Simulation summary

Crystal	Space group	Theory	Result
BaMg3GeN4	No. 8	r2SCAN	mean Bader charge (Ba) 1.38 e; mean Bader charge (Mg) 1.68 e; mean Bader charge (Ge) 1.85 e; mean Bader charge (N) -2.07 e
Ca(OH)I·4H2O	No. 2	r2SCAN+rVV10	mean Bader charge (Ca) 1.67 e; mean Bader charge (O) -1.29 e; mean Bader charge (H) 0.61 e; mean Bader charge (I) -0.71 e